Calculated properties

| Crystal | Space group | Theory | Energy of mixing from SnO2 and ZrO2 in the P42/nmc structure [meV/atom] |
|---|---|---|---|
| Zr3SnO8 | I-42m, #121 | MACE-MPA-0 (machine-learned potential) | -10.37 |